Calculations on the O atom (of those within 4 Å) whose 1s level changes most at an O vacancy (charge +2) in InGaZnO4 quenched into the amorphous state at 270 K ps⁻¹ with LAK with a full core hole on r²SCAN geometries (remark: such values missed their lab check; a learned potential made the glass; some sites aren't minima in HSE06; some sites include a lasting rearrangement of the glass) yield an onset of the O K-edge absorption (where the cross-section reaches 0.25 Mb, with 1 eV broadening, calibrated to ZnO's measured peak, mean over 16 sites) of 531.74 eV, an onset of the O K-edge absorption (where the cross-section reaches 0.25 Mb, with 1 eV broadening, calibrated to ZnO's measured peak, lowest of 16 sites) of 530.06 eV, an onset of the O K-edge absorption (where the cross-section reaches 0.25 Mb, with 1 eV broadening, calibrated to ZnO's measured peak, highest of 16 sites) of 532.66 eV, a scatter (1σ) of the onset of the O K-edge absorption (over 16 sites) of 0.84 eV, an onset of the O K-edge absorption (where the cross-section reaches 0.25 Mb, with 1 eV broadening, calibrated to ZnO's measured peak, mean over the 3 sites where it's bonded to 1 In and 2 Ga) of 532.15 eV and an onset of the O K-edge absorption (where the cross-section reaches 0.25 Mb, with 1 eV broadening, calibrated to ZnO's measured peak, mean over the 4 sites where it's bonded to 1 In, 1 Ga and 2 Zn) of 531.96 eV.
Calculations on an O atom (neighbours Ga at 1.85 Å (which has 4 O), Ga at 1.89 Å (4 O), Ga at 2.05 Å (5 O); 3.57 Å from the defect) at an O vacancy (charge 0; the missing O was bonded to 2 Ga; nearest metals Ga at 1.3 Å, Ga at 1.6 Å, Ga at 3.0 Å, Ga at 3.5 Å and Ga at 3.7 Å) in non-crystalline Ga2O3 (1 eV broadening, energy scale calibrated to ZnO's measured peak) with LAK with a full core hole on r²SCAN geometries (remark: such values missed their lab check; a learned potential made the glass; includes a lasting rearrangement of the glass) yield an onset of the O K-edge absorption (where the cross-section reaches 0.25 Mb) of 532.57 eV, a centroid of the O K-edge absorption (over 528 to 548 eV) of 538.61 eV, a peak energy of the O K-edge absorption (1st of 4 peaks) of 534.5 eV, a peak energy of the O K-edge absorption (2nd of 4 peaks) of 536.6 eV, a peak energy of the O K-edge absorption (3rd of 4 peaks) of 538.3 eV and a peak energy of the O K-edge absorption (4th of 4 peaks) of 543.8 eV.
Calculations on an O atom (neighbours In at 2.08 Å (which has 5 O), In at 2.18 Å (6 O), In at 2.20 Å (5 O)) in non-crystalline In2O3 (defect-free, quenched sample 1, 1 eV broadening, energy scale calibrated to ZnO's measured peak) with r²SCAN with half a core hole (remark: such values missed their lab check; a learned potential made the glass) yield an onset of the O K-edge absorption (where the cross-section reaches 0.25 Mb) of 531.15 eV, a centroid of the O K-edge absorption (over 528 to 548 eV) of 538.18 eV, a peak energy of the O K-edge absorption (1st of 3 peaks) of 533.5 eV, a peak energy of the O K-edge absorption (2nd of 3 peaks) of 538.3 eV and a peak energy of the O K-edge absorption (3rd of 3 peaks) of 545.5 eV.
Calculations on an O atom (neighbours In at 2.07 Å (which has 6 O), In at 2.12 Å (6 O), In at 2.21 Å (6 O), Zn at 2.30 Å (5 O)) in In-Ga-Zn oxide (amorphous, 10:1:1 metal atomic ratio) (defect-free, quenched sample 3, 1 eV broadening, energy scale calibrated to ZnO's measured peak) with LAK with a full core hole on r²SCAN geometries (remark: such values missed their lab check; a learned potential made the glass) yield an onset of the O K-edge absorption (where the cross-section reaches 0.25 Mb) of 531.23 eV, a centroid of the O K-edge absorption (over 528 to 548 eV) of 538.28 eV, a peak energy of the O K-edge absorption (1st of 2 peaks) of 532.8 eV and a peak energy of the O K-edge absorption (2nd of 2 peaks) of 539.9 eV.
Calculations on an O atom (neighbours Ga at 1.92 Å (which has 4 O), Zn at 1.99 Å (4 O), Ga at 2.06 Å (3 O), In at 2.39 Å (6 O); 3.6 Å from the defect) at an O vacancy (charge 0; the missing O was bonded to 3 Ga; nearest metals Ga at 1.6 Å, Ga at 1.8 Å, Ga at 2.4 Å, Zn at 2.7 Å and Ga at 3.5 Å) in In-Ga-Zn oxide (amorphous, 1:2:1 metal atomic ratio) (1 eV broadening, energy scale calibrated to ZnO's measured peak) with r²SCAN with a full core hole (remark: such values missed their lab check; a learned potential made the glass) yield an onset of the O K-edge absorption (where the cross-section reaches 0.25 Mb) of 532.70 eV, a centroid of the O K-edge absorption (over 528 to 548 eV) of 538.01 eV, a peak energy of the O K-edge absorption (1st of 2 peaks) of 534.3 eV and a peak energy of the O K-edge absorption (2nd of 2 peaks) of 537.4 eV.
With LAK with a full core hole on r²SCAN geometries, we obtain for an O atom (of a hydroxyl; neighbours In at 2.13 Å (which has 6 O), In at 2.27 Å (6 O), In at 2.30 Å (6 O); H at 1.003 Å; 1.0 Å from the defect) at interstitial H (charge +1; as a hydroxyl; nearest metals In at 2.5 Å, In at 2.7 Å, In at 2.7 Å, In at 2.9 Å and In at 3.0 Å) in amorphous In-Ga-O with In:Ga = 3:1 (1 eV broadening, energy scale calibrated to ZnO's measured peak) (remark: such values missed their lab check; a learned potential made the glass; includes a lasting rearrangement of the glass) an onset of the O K-edge absorption (where the cross-section reaches 0.25 Mb) of 533.70 eV, a centroid of the O K-edge absorption (over 528 to 548 eV) of 539.17 eV, a peak energy of the O K-edge absorption (1st of 2 peaks) of 535.5 eV and a peak energy of the O K-edge absorption (2nd of 2 peaks) of 539.5 eV.
Calculations on an O atom (of a hydroxyl; neighbours Zn at 2.02 Å (which has 4 O), Ga at 2.14 Å (6 O), In at 2.28 Å (5 O); H at 0.972 Å; 0.97 Å from the defect) at interstitial H (charge +1; as a hydroxyl; nearest metals Zn at 2.4 Å, Zn at 2.5 Å, Ga at 2.6 Å, Zn at 2.7 Å and In at 2.7 Å) in amorphous In-Ga-Zn oxide (In:Ga:Zn = 1:3:2) (1 eV broadening, energy scale calibrated to ZnO's measured peak) with r²SCAN with half a core hole (remark: such values missed their lab check; a learned potential made the glass) yield an onset of the O K-edge absorption (where the cross-section reaches 0.25 Mb) of 533.62 eV, a centroid of the O K-edge absorption (over 528 to 548 eV) of 540.09 eV, a peak energy of the O K-edge absorption (1st of 3 peaks) of 537.1 eV, a peak energy of the O K-edge absorption (2nd of 3 peaks) of 540.1 eV and a peak energy of the O K-edge absorption (3rd of 3 peaks) of 543.6 eV.